## a single Mn adatom at a close-packed step of V(110)
transition-state theory on RPBE with PBEsol's prefactor results
remark: the same calculation in r2SCAN+rVV10 missed its lab check on barriers; functionals disagree on its spin
rate per path of descending the step by a hop (25 °C): 17000 s⁻¹
rate per path of descending the step by a hop (100 °C): 1.1e+06 s⁻¹
rate per path of descending the step by a hop (250 °C): 1.1e+08 s⁻¹
rate per path of descending the step by a hop (400 °C): 1.5e+09 s⁻¹

## an O vacancy with added 2 F near the interface of Al2O3 on cation-terminated In0.5Ga0.5As(001), 0.1 Å into the In0.5Ga0.5As from interface 1, the upper cation-terminated (001) face of In0.5Ga0.5As against Al2O3
TASK results
remark: one site in one model; one charge is only metastable; a nearby site is lower; a lower state of another sort isn't counted; the same calculation in HSE06 missed its lab check
transition level above valence band of In0.5Ga0.5As (0/-2): 0.94 eV

## a-InGaZnO (In:Ga:Zn = 5:1:3), In atom (bonded to 5 O and 1 H; to 5 O without the defect; 1.94 Å from the defect) at an O vacancy holding two H (charge 0; as two H on metals; the missing O was bonded to 2 In and 2 Zn; nearest metals In at 2.1 Å, Zn at 2.3 Å, In at 2.4 Å, Zn at 2.6 Å and Zn at 3.7 Å)
r²SCAN results
remark: not checked against measurements; a learned potential made the glass; with the core hole its sign may differ
initial-state In 1s binding-energy shift (relative to its element's mean in the defect-free film): 0.45 eV
initial-state In 1s binding-energy shift (relative to the same atom without the defect): 0.07 eV

## the aqueous cleavage of the Ga-O bond of Ga(OH)2(H2O)-OGa(OH)2(H2O) (a cluster model of Ga2O3) by F⁻, 3 further explicit waters, etchant at 1 mol/L, a path on which the metal first binds the new group
LC-ωPBE-D3(BJ)/SMD//B3LYP-D4 results
remark: this method missed its lab check; the metal has fewer neighbors than in many solids, so may react far more easily than its film; the metal may hold too few waters; ωB97M-V's barriers on metals are below measured ones; forms with a further bridge, which can be much lower, were left out
Gibbs energy barrier at 25 °C (largest rise from the reactants or any minimum reached first): 32.6 kJ/mol
log10 of the Eyring rate per bond in s⁻¹ (25 °C, 1 mol/L of etchant): 7.1

## TiSi2 (space group Cmcm, no. 63), Co_{Ti} center, rich limits set by the pure elements or spontaneous vacancies, ignoring other compounds
PBEsol on r2SCAN geometries results
remark: not checked against measurements
solution energy (Ti-rich, Co from bulk Co): 2.37 eV
solution energy (Si-rich, Co from bulk Co): 0.35 eV

## Cl/Mo(100) at a coverage of 2.5 atoms/nm², recoil ejection of Cl from the surface, kick along the outward normal to the Cl atom, which has 2 Cl-Mo bonds to the surface and is outermost, 0.79 nm² cell at 0 K
r2SCAN molecular dynamics results
remark: not checked against measurements
outward kinetic energy left to the Cl once it has escaped (estimated after a recoil of 6.884 eV): 2.09 eV

## aqueous cleavage of the Si-O bond of Si(OH)2-O in the ring Si(OH)2O(SiH2O)3 (a cluster model of SiO2) by HO2⁻ (keeping its O-O bond), 3 further explicit waters, etchant at 1 mol/L, associative path
ωB97M-V/SMD//B3LYP-D4 results
remark: this method missed its lab check
gas-phase electronic part of the Gibbs energy barrier at 25 °C: 44.1 kJ/mol
continuum solvation part of the Gibbs energy barrier at 25 °C: 6.0 kJ/mol
zero-point part of the Gibbs energy barrier at 25 °C: 0.7 kJ/mol
thermal enthalpy part of the Gibbs energy barrier at 25 °C: -4.6 kJ/mol
entropic (-TΔS) part of the Gibbs energy barrier at 25 °C: 11.5 kJ/mol

## 2H-WSe2 (P63/mmc) with Sb on 6.25% of the Se sites (2.0×10²¹ cm⁻³), bulk layered crystal, periodic array of neutral dopants, at the undoped r2SCAN+rVV10 lattice, no spin-orbit coupling
HSE06 on r2SCAN+rVV10 geometries results
remark: not checked against measurements; the sampled k-points may miss some valleys
Fermi level below the valence band edge (undoped host with as many holes in jellium): 0.478 eV

## perovskite-type BaTiO3 in which strontium replaces 1 of the barium atoms and zirconium replaces 1 of the titanium atoms in 8 formula units, one quasi-random cell, stress-free, space group R3m
PBEsol results
remark: not checked against measurements
lowest zone-center optical phonon (40-atom cell, no LO-TO splitting): 91 cm-1
highest zone-center optical phonon (40-atom cell, no LO-TO splitting): 796 cm-1

## gas-phase dissociation AsMe2(tBu) → AsMe2 + tBu
CCSD(T)//ωB97X-D3(BJ) results
remark: not checked against measurements
bond dissociation energy at 0 K: 2.53 eV

## Cu3Sn (space group Pmmn, no. 59), D0a structure, axes b < c < a, in shear on (010) along [100], other stresses relaxed
r²SCAN results
true shear stress (at 1.4% shear strain): 0.87 GPa
true shear stress (at 3.5% shear strain): 2.08 GPa
true shear stress (at 7% shear strain): 3.78 GPa
true shear stress (at 10.5% shear strain): 5.15 GPa
true shear stress (at 14% shear strain): 5.63 GPa
true shear stress (at 17.5% shear strain): 5.82 GPa

## subsurface interstitial O under the Co/Si-terminated CoSi(100) surface, the most weakly bound atom of an adsorbed layer of 10.3 O atoms/nm² (8 per cell), with the others left on the surface, most stable site up to 2.15 Å deep
RPBE on rescaled rev-vdW-DF2 geometries results
remark: the same calculation in rev-vdW-DF2 missed its lab check on pure metals; reference state: metastable, as a structure with a displaced host atom lies lower
energy relative to O on the surface: 1.19 eV

## gaseous styrene
G0W0@ωB97X-D3(BJ)//ωB97X-D3(BJ) results
binding energy of occupied level 7 (counted from the highest, with levels of like energy grouped): 14.2 eV
binding energy of occupied level 8 (counted from the highest, with levels of like energy grouped): 14.5 eV
binding energy of occupied level 9 (counted from the highest, with levels of like energy grouped): 15.0 eV
binding energy of occupied level 10 (counted from the highest, with levels of like energy grouped): 15.5 eV
binding energy of occupied level 11 (counted from the highest, with levels of like energy grouped): 16.0 eV
binding energy of occupied level 12 (counted from the highest, with levels of like energy grouped): 17.2 eV

## reaction Ni(acac)2(g) + 1/3 Si3H8(g) → NiSi(s) + 2 Hacac(g) + 1/3 H2(g), Hacac: acetylacetone (enol), acac: acetylacetonate
optB88-vdW//rev-vdW-DF2 results
remark: this method missed its lab check, putting depositions too far uphill
electronic reaction energy: -1.43 eV
reaction free energy with each gas at 1 bar (200 °C): -2.08 eV
reaction free energy with each gas at 1 bar (300 °C): -2.22 eV
reaction free energy with each gas at 1 bar (400 °C): -2.36 eV

## TaN (space group Fm-3m, no. 225), Cl randomly substituted for N, 12.0 per 100 lattice sites, or 24% of the N sites, atoms at rest, averaged over directions
LDA + Kubo-Greenwood on PBEsol geometries results
remark: the perfect host distorts too; part may come from the host's own distortion; the lattice partly rebuilt itself on relaxing; a cell changed shape, which a film might not allow; not fully relaxed
residual resistivity: 250 μΩ cm
residual resistivity per defect concentration: 21 μΩ cm per % of sites

## the reaction Rh(C2H4)2(acac)* → Rh(CH3C(O)CHC(CH2)O)(C2H4)2* + H* on Rh(111) precovered with 5.7 NH per nm², 1.57 nm² cell, acac: acetylacetonate
RPBE//rev-vdW-DF2 results
remark: the barrier may be far too high, as the path may not begin at the reactant's lowest pose; it binds differently on the clean surface
energy of the transition state less that on the clean surface, both relative to the gas: 2.33 eV

## interface between SiO2 and Si(001) in model 2, Si dangling bond (backed by three Si, a model of the Pb1 centre) near the interface, 1.1 Å into the Si from interface 2, total charge 0, reaction: Si• + H2O → Si-OH + H
LC-ωPBE results
remark: one path at one site in one model; the released atom ends up bonded, not free; not checked against measurements
forward barrier: 1.16 eV
reverse barrier: 0.94 eV
reaction energy (final less initial state): 0.22 eV

## β-Si3N4 (space group P6_3/m, no. 176), P_{Si}-Mg_{Si} complex, in its lowest form at each charge
r²SCAN results
remark: not checked against measurements
transition level above valence band (0/-1): 0.41 eV
pressure coefficient of the transition level's height above the valence band (0/-1): 0 meV/GPa
pressure coefficient of the transition level's depth below the conduction band (0/-1): 14 meV/GPa

## MgZnSe2 (space group P-4m2), Sn on Zn's site, an ordered alloy
r2SCAN+rVV10 results
Bader charge of the Sn atom (defect charge +2): 1.36 e
Bader charge of the Sn atom (defect charge +1): 1.08 e
Bader charge of the Sn atom (defect charge 0): 0.91 e

## amorphous InGaZnO4, reaction Zn-O + H2S → Zn-SH + H-O of one molecule with one Zn-O bond, at one 2 Å bond picked for a low transition state, with the attacked Zn bonded to 4 O, and the leaving O to 1 Ga, 2 Zn and 1 In at angles of 111°, 120° and 122° to the bond
rev-vdW-DF2 on r2SCAN+rVV10 geometries results
remark: not checked against measurements; a learned potential made the glass; other bonds change too; the search is unsure in glasses with a metal
energy of the molecule beside the bond before it reacts (relative to the free gas and the empty glass): 1.87 eV

## IrSi (space group Pnma), dissolved Ag, rich limits set by the pure elements or spontaneous vacancies, ignoring other compounds
RPBE on r2SCAN geometries results
remark: the same calculation in r2SCAN missed its lab check; this route is in doubt
equilibrium activation energy of diffusion by Ir vacancies, from its most stable site (Ir-rich): 4.52 eV
equilibrium activation energy of diffusion by Ir vacancies, from its most stable site (Si-rich): 3.19 eV

## gaseous FeH2(CO), name: carbonyldihydridoiron
G0W0@ωB97X-D3(BJ)//ωB97X-D3(BJ) results
remark: not checked against measurements; a ground state's spin is unsure
binding energy of occupied level 1 (counted from the highest, with levels of like energy grouped): 8.9 eV
binding energy of occupied level 2 (counted from the highest, with levels of like energy grouped): 9.3 eV
binding energy of occupied level 3 (counted from the highest, with levels of like energy grouped): 9.8 eV
binding energy of occupied level 4 (counted from the highest, with levels of like energy grouped): 10.1 eV
binding energy of occupied level 5 (counted from the highest, with levels of like energy grouped): 11.2 eV
binding energy of occupied level 6 (counted from the highest, with levels of like energy grouped): 11.7 eV

## reaction AlH2(Me-amd)* → AlH(Me-amd)* + H* on Al/Ru-terminated RuAl(110), Me-amd: N,N'-dimethylacetamidinate
harmonic transition-state theory on optB88-vdW//rev-vdW-DF2 results
remark: the same calculation in rev-vdW-DF2 missed its lab check on barriers
log10 of the forward rate constant in s⁻¹ (200 °C): 12.0
log10 of the forward rate constant in s⁻¹ (300 °C): 12.2
log10 of the forward rate constant in s⁻¹ (400 °C): 12.4
log10 of the reaction probability per collision from the gas (300 °C): 0.0

## stack of two α-In2Se3-type In2S3 quintuple layers in the AbBcA BaCcB configuration with their tetrahedrally coordinated sides at the outer surfaces, under a vertical pressure of 8 GPa, sites lettered from the bottom, anions in capitals
optB86b-vdW results
remark: not checked against measurements; a layer's own planes slip at some shifts, so it may keep its form only by symmetry
interlayer spacing between the facing atomic planes: 2.267 Å
electrostatic potential step (vacuum above minus below): 29.6 mV
interlayer shear mode of rigid layers: 33.4 cm-1
interlayer breathing mode of rigid layers: 55.6 cm-1
mean electrostatic potential at the upper layer's atoms minus the lower's: 27.8 mV

## BAs (space group F-43m, no. 216), under a constant hydrostatic tension of 2 GPa, in shear on (111) along [11-2], other stresses relaxed, stress and strain counted from the hydrostatic state
PBEsol results
remark: not checked against measurements; another distortion may set in much earlier
ideal shear strength (first peak of the true stress): 18.4 GPa
engineering shear strain at the peak stress: 49 %

## pristine Ru(0001), Al atom (bonded to C and 2 Cl, and to 3 Ru of the surface) of intact adsorbed AlMeCl2, coverage 0.99 per nm²
PBEsol ΔSCF on r2SCAN+rVV10 geometries results
remark: not checked against measurements; at best metastable, as a reacted form is lower
core-level Al 2p3/2 binding-energy shift (relative to Al bonded to C and 2 Cl in gaseous AlMeCl2, after adding the adsorbate-free surface's work function): -3.21 eV

## W(110)/m-HfO2(010)/W(110) stack with 5.6 extra O atoms per nm², O atom (bonded to 3 Hf at 2.02 to 2.12 Å; 2.2 Å from the defect's centre; 3.8 Å into the monoclinic HfO2(010) from the electrode's outer plane) at an O vacancy (1.9 Å into the monoclinic HfO2(010) from the electrode's outer plane) in a stack
r2SCAN ΔSCF results
remark: atoms' shifts narrowly missed their lab check; one small model of the interface; the shift's zero is unsure by a few tenths of an eV
core-level O 1s binding-energy shift (relative to the mean line 3 to 5.5 Å from the metal in the monoclinic HfO2(010) without the defect): -0.36 eV

## fully hydrogen-covered diamond(111), a single H on each outermost C, etch step (*C)2CH2 + H(g) → (*C)CH3 + *C• (H• breaking the C-C back bond; once the site has reacted with 1 H2), 0.88 nm² cell
rev-vdW-DF2//r2SCAN+rVV10 results
remark: not checked against measurements; its electronic state is in doubt
reaction energy (from the separated reactants to the product): -1.40 eV

## wurtzite ZnO (space group P63mc), Ag on Zn's site next to a vacancy of O, charge +2, spin 1/2, about Cs symmetry, nucleus: Ag with 3 O at 2.04 to 2.13 Å, part of the defect and with the most spin
r2SCAN on HSE06 geometries results
remark: transition-metal guests' couplings missed their lab check; the orbital term is left out, and may be large
isotropic ¹⁰⁷Ag hyperfine coupling a: 54.4 MHz
axial ¹⁰⁷Ag hyperfine coupling b (A∥ = a + 2b): 22.1 MHz

## S on Si's site near the interface of pseudomorphic Si0.75Ge0.25 on Si(001), 2.1 Å into the Si from interface 1, at a site bonded to 4 Si
TASK results
remark: one site in one model; the same calculation in HSE06 missed its lab check
effective correlation energy U (charge +1): 0.59 eV

## GaAl7N8 (space group Cm), Nb on Al's site, an ordered alloy, on the 4b site with 4 N neighbours at a mean 1.89 Å, with the pure elements as reservoirs
HSE06 results
remark: a hybrid suits this metal reservoir poorly; not checked against measurements
formation energy with Fermi level in mid gap: 2.92 eV
most stable charge with Fermi level in mid gap: 2 e
formation energy with Fermi level at valence band top (charge +2): -2.31 eV
formation energy with Fermi level at valence band top (charge +1): 0.40 eV
formation energy with Fermi level at valence band top (charge 0): 3.90 eV
formation energy with Fermi level at valence band top (charge -1): 9.02 eV

## monoclinic HfO2, W_{Hf}-Ba_{Hf} complex, charge +1, spin 1/2, about C1 symmetry
PBEsol on HSE06 geometries results
remark: a lower, rearranged state exists
net spin on all the Ba atoms: 0.03 electrons
net spin on all the Hf atoms: -0.01 electrons
net spin on all the O atoms: 0.99 electrons
net spin on all the W atoms: 0.00 electrons